Simulation summary

## Sr-doped m-Hf0.5Zr0.5O2 (space group P21/c), 3.12 cat.% Sr, with 1.56% compensating and 3.12% uncompensated vacancies on the O sites, fully relaxed Zr16Hf15SrO61 supercell, one special quasi-random structure
r2SCAN+rVV10 results
monoclinic angle: 98.8 degrees
cell volume per cation: 34.68 Å³